6-atom Al cluster on bare Ti-terminated TiN(111), lowest-energy structure found, unreacted with the surface / PBEsol (remark: the same calculation in r2SCAN+rVV10 missed its lab check; includes a change of the slab's own moment; a larger cell may hold a lower, longer shape; the slab's magnetism may be an artefact) / E_detach (one atom to an isolated adatom) 1.01 eV
Rh3 cluster adsorbed on clean ZrN(100), lowest-energy structure found, unreacted with the surface / RPBE (remark: the same calculation in r2SCAN+rVV10 missed its lab check; the program warned about an electronic state) / E_detach (one atom to an isolated adatom) 0.37 eV
6-atom cluster of copper on an α-cristobalite SiO₂(101) slab terminated with 4.9 single silanols nm⁻², lowest-energy structure found, unreacted with the surface / PBEsol (remark: the same calculation in r2SCAN+rVV10 missed its lab check; may include a change of the surface itself; a cluster changed between flat and heaped in this method; the flat form isn't level) / E_detach (one atom to an isolated adatom) 2.85 eV
cluster of 6 Ag atoms on a WSe₂ monolayer, lowest-energy structure found, unreacted with the surface / r²SCAN+rVV10 (remark: this method missed its lab check; the program warned about an electronic state) / E_detach (one atom to an isolated adatom) 2.10 eV
cluster of 4 Fe atoms on a MoS₂ monolayer, lowest-energy structure found, unreacted with the surface / PBEsol (remark: the same calculation in r2SCAN+rVV10 missed its lab check; rests on an intact structure that is metastable against reacting with the surface) / E_detach (one atom to an isolated adatom) 1.64 eV / fragmentation energy, N → 2 + 2 atoms, both fragments adsorbed 1.72 eV